[rev-vdW-DF2] In3GaAlP5 (space group Imm2), (010) facet, 6.0 Å slab: VBM depth below vacuum = 5.40 eV
[PBEsol] LiBa3N (space group P63/mmc), neutral N vacancy, 30-atom cell: near-Fermi-level density of states (DOS, window half-width ≈ 0.4 eV) = 0.958 states/eV per atom